When Sr₂HfTa₃O₇ (I4mm, tetragonal) is calculated with r2SCAN, intrinsic part, bands filled at 300 K, the SHC for spin along the spin-current direction (r2SCAN) is 45 ħ/e S/cm and the intrinsic spin Hall conductivity calculated with r²SCAN is 33 ħ/e S/cm.
When Y₃BiTe₂ (Immm, orthorhombic) is calculated with r2SCAN+rVV10, the ρ_calc is 6.82 g/cc, the decomposition energy ΔEd (compound minus competing phases) is 14 meV per atom, the E_coh per atom is 4.86 eV atom⁻¹ and the D(EF) is 0.47 per eV per atom.